At the WC level, Sb2TiAlO6 [No. 25] shows a magnetization M of 0.07 μB/atom. According to DFT (PBEsol), PtNiAl3 [P3m1] (at 16 GPa) has a mean atomic volume of 13.5 Å^3/atom.